amorphous Ga-Zn mixed oxide with a molar Ga-to-Zn ratio of 5:1, Ga atom (with a share of the trapped electrons; neighbours O at 1.95, 1.96, 2.00 and 2.05 Å; nearest metal Ga at 2.46 Å; 1.81 Å from the defect) at an O vacancy (charge 0; the missing O was bonded to 3 Ga and 1 Zn; nearest metals Ga at 1.6 Å, Ga at 1.8 Å, Ga at 2.1 Å, Zn at 2.7 Å and Ga at 3.5 Å)
functional: LAK on r²SCAN geometries
remark: such values missed their lab check; a learned potential made the glass
quadrupole coupling C_Q of ⁷¹Ga: 16.6 MHz
field-gradient asymmetry η: 0.48

amorphous Ga-Zn mixed oxide with a molar Ga-to-Zn ratio of 2:1, Ga atom (bonded to 4 O; 3.37 Å from the defect) at interstitial H (charge +1; as a hydroxyl; nearest metals Ga at 2.4 Å, Ga at 2.6 Å, Zn at 2.6 Å, Ga at 2.6 Å and Zn at 3.2 Å)
functional: LAK on r²SCAN geometries
remark: such values missed their lab check; a learned potential made the glass
quadrupole coupling C_Q of ⁷¹Ga: -18.1 MHz

Ga2O3 (amorphous), Ga atom (bonded to 5 O; to 4 O without the defect; 3.69 Å from the defect) at an O vacancy (charge +2; the missing O was bonded to 3 Ga; nearest metals Ga at 2.0 Å, Ga at 2.2 Å, Ga at 2.6 Å, Ga at 3.1 Å and Ga at 3.4 Å)
functional: DFT (r2SCAN)
remark: such values missed their lab check; a learned potential made the glass
quadrupole coupling C_Q of ⁷¹Ga: 11.4 MHz
field-gradient asymmetry η: 0.73

amorphous In-Ga mixed oxide with a molar In-to-Ga ratio of 1:5, Ga atom (bonded to 4 O; 3.38 Å from the defect) at an O vacancy (charge +2; the missing O was bonded to 1 In and 2 Ga; nearest metals Ga at 2.4 Å, Ga at 2.6 Å, In at 2.6 Å, In at 3.0 Å and Ga at 3.1 Å)
functional: DFT (r2SCAN)
remark: such values missed their lab check; a learned potential made the glass; includes a lasting rearrangement of the glass
quadrupole coupling C_Q of ⁷¹Ga: -13.9 MHz
field-gradient asymmetry η: 0.37